DFT results

r2SCAN+D3(BJ) run on beta-TeI in C2/m, sheet, 2 layers finished: electron band mass = 0.35 m_0
rVV10 run on Ge₂ZrF₈ in C2/m (remark: doubtful) finished: electron band mass = 1.32 m_0